First-principles data

Formula, Case, Method, Remark, "Fermi level, counted upwards from the conduction band minimum, at which the ion takes two electrons and parts into a neutral O vacancy and a distant ion (charge +1) [eV]"
substitutional chlorine impurity (Cl_O) in amorphous InGaZnO4 prepared by melt quenching at 270 K/ps, "at an O site originally bonded to Zn at 1.89 Å, Zn at 1.95 Å, Zn at 2.10 Å, In at 2.17 Å", HSE06 (relaxed in HSE06), a learned potential made the glass; not checked against measurements; one site in one model; includes a lasting rearrangement of the glass, 0.80